gaseous Ru(CO)3(PF3)⁺ (doublet, cation of: tricarbonyl(trifluorophosphine)ruthenium) was studied in ωB97X-D3(BJ), where its Hirshfeld spin population on the trifluorophosphine ligand equals 0.01.